First-principles data

1. Pd3In (Pm-3m): r²SCAN one-dimensional rms displacement of Pd atoms at 298 K 0.085 Å, one-dimensional rms displacement of In atoms at 298 K 0.081 Å
2. B2 NiGa: r²SCAN temperature coefficient of resistance (TCR) at 300 K 0.35 % per K, resistivity ρ at T = 77 K 1.9 μΩ cm, lowest 8 nm nanowire resistivity among the three axes at 300 K 22 μΩ cm, current-weighted MFP at 300 K 9.5 nm, Drude lifetime τD at T = 300 K 8.8 fs, carrier thermal conductivity at 300 K according to the Wiedemann–Franz law 72 W/m·K
3. defect chalcopyrite HgAl2Se4: r²SCAN average on-site force constant of Hg 68 N/m, average on-site force constant of Al 169 N/m, average on-site force constant of Se 129 N/m
4. BaCaMgAs2 (Cmc21): r²SCAN with spin–orbit coupling (remark: The undoped crystal's own electrons and holes change the coefficient by 10 μV/K or more up to 10¹⁸ per cm³ at 900 K, and the second set's often at heavier doping and lower temperature too. Those values hang on the gap, and on giving electrons and holes the same relaxation time. r2SCAN usually makes a gap too narrow. HSE06 gives these bands a gap of 1.19 eV) thermopower of the undoped material at 600 K assuming DOS-proportional scattering -292 μV K⁻¹, thermopower of the undoped material at 900 K assuming DOS-proportional scattering -252 μV K⁻¹